## silanol-terminated SiO$_{2}$(101) in the α-cristobalite structure, α$_{OH}$ = 4.9 OH/nm² (single silanols only), reaction O-AlH2(NEtMe2)* + O3 → O-AlH(NEtMe2)(OOOH)* (oxidant's insertion; following O-H* + AlH3(NEtMe2) → O-AlH2(NEtMe2)* + H2; the grafted Al is bonded to one O of the surface), 1.63 nm² cell
rev-vdW-DF2//r²SCAN+rVV10 results
remark: not checked against measurements
adsorption energy prior to reaction, negative for binding: -0.31 eV
ΔE$_{rxn}$ from the separated reactants to the product: -3.78 eV
E$_{rxn}$ at the most stable site found (product vs. separated reactants): -3.97 eV

## amorphous GaZnO_x (Ga/Zn = 1/1), O atom (bonded to 2 Ga and 1 Zn at 1.83 to 2.07 Å), defect-free, quenched sample 6
r²SCAN with semicore states results
remark: such values missed their lab check; a learned potential made the glass
¹⁷O quadrupole coupling constant (C_Q): 4.99 MHz

## β-Si$_{3}$N$_{4}$(0001) (NH$_{2}$: 6.0 nm⁻², NH: 6.0 nm⁻²), etch step (*N)2(*NH)SiCl + HF(g) → (*N)(*NH)SiClF + *NH (HF breaking the Si-N back bond (to *N)), 1.50 nm² cell
HSE06-D3(BJ)//r²SCAN+rVV10 results
remark: r2SCAN+rVV10 missed its lab check on barriers; a higher saddle may lie on the way; the saddle covers only a later part of the step; the saddle covers only part of the step
E$_{a}$,rev: 0.73 eV

## clean GaN(10$\bar{1}$0) with adsorbed SiHCl$_{3}$, coverage 1.01 per nm², intact
r²SCAN+rVV10 results
remark: at best metastable, as a reacted form is lower in r2SCAN+rVV10
Bader net charge on the adsorbed molecule or its fragments: 0.03 e
change in vacuum level on adsorption: -0.55 eV

## SiH$_{4}$* on Si-terminated NbSi$_{2}$(10$\bar{1}$2) precovered by CH$_{3}$* at 7.8 nm⁻², 1.53 nm² cell
rev-vdW-DF2 results
remark: this method missed its lab check on clean surfaces; the surface itself rearranges; the layer rearranges into a higher form than its reference, and a lower one may exist; may include a further rebuilding of the surface
energy of adsorption (negative = exothermic): -0.27 eV

## monoclinic hafnium dioxide (P2$_{1}$/c), hydrogen interstitial defect complexed with an oxygen-site vacancy (H$_{\mathrm{i}}$–V$_{\mathrm{O}}$), on the O site with 4 Hf neighbours at a mean 2.20 Å, net spin 0 μB at charge -1 and 1 μB at charge -2
hybrid DFT (HSE06) results
remark: the host also self-traps holes; such values missed their lab check
emission linewidth at 0 K for hole capture by the -2 charge state: 0.47 eV

## SiCl$_{2}$OC(CH$_{3}$)(CHC(CH$_{3}$)(O))(ads) → acac(ads) + SiCl$_{2}$(ads) on CoSi$_{2}$(110) (Co/Si-terminated), acac: acetylacetonate
rev-vdW-DF2 results
remark: this method missed its lab check
transition-state energy relative to the adsorbed reactant: 0.47 eV

## iridium monosilicide (Pnma), bound S–vacancy pair, with the vacancy on the Ir site,
r²SCAN+rVV10 on rescaled r²SCAN geometries results
remark: not checked against measurements
base-10 logarithm of the number of vacancies per host atom needed to bind half of the sulfur atoms at 100 °C: -33.0
base-10 logarithm of the number of vacancies per host atom needed to bind half of the sulfur atoms at 400 °C: -18.6
base-10 logarithm of the number of vacancies per host atom needed to bind half of the sulfur atoms at 800 °C: -12.0

## polar o-phase (Pca21) Hf$_{0.5}$Zr$_{0.5}$O$_{2}$ (111) film with 10 layers of metal ions and vacuum on both sides, polar axis c, Hf and Zr in alternate planes, bare
r²SCAN+rVV10 results
remark: not checked against measurements; the k-mesh can miss a band edge
ionization potential (IP) on the positive-polarization side: 3.26 eV
IP on the negative side of the polarization: 7.22 eV
electron affinity E$_{vac}$ − E$_{C}$ on the side with positive bound polarization charge: 2.49 eV
electron affinity (EA) on the face with negative polarisation charge: 6.45 eV
computed bandgap energy (counting any surface states): 0.77 eV

## grain-boundary diffusion of Mn along the (11$\bar{2}$4)[1$\bar{1}$00] symmetric tilt boundary of hcp Ru
RPBE results
remark: the same calculation in r2SCAN missed its lab check
diffusion activation energy along [1$\bar{1}$00], including any defect formation: 2.42 eV
diffusion activation energy along [22$\bar{4}$$\bar{3}$], including any defect formation: 2.03 eV
activation energy difference relative to bulk diffusion, along the easiest direction: -2.60 eV
segregation-corrected activation energy difference, Q$_{gb}$ + E$_{seg}$ − Q$_{bulk}$ (easiest direction): -2.80 eV

## β-gallia (C2/m), oxygen-site vacancy complexed with calcium replacing gallium (V$_{\mathrm{O}}$–Ca$_{\mathrm{Ga}}$), on the O site with 3 Ga neighbours at a mean 1.91 Å and the Ga site with 6 O neighbours at a mean 2.00 Å, net spin 1 μB at charge +2 and 0 μB at charge +1, in a metastable form at charge +2
DD-r²SCAN results
ΔQ in the one-dimensional configuration coordinate diagram (+2/+1): 3.12 amu^½ Å
maximum displacement of any atom between the q = +2 and q = +1 geometries: 0.22 angstrom

## amorphous phase of La$_{2}$O$_{3}$, reaction La-O + CH3OH → La-OCH3 + H-O of one molecule with one La-O bond, at one 2.37 Å bond picked for a low transition state, with the attacked La bonded to 5 O, and the leaving O to 4 La at angles of 103°, 112° and 139° to the bond
PBE0-D3(BJ) on r²SCAN+rVV10 geometries results
remark: a learned potential made the glass
computed Γ-point band gap of the cell before the molecule is introduced: 5.41 eV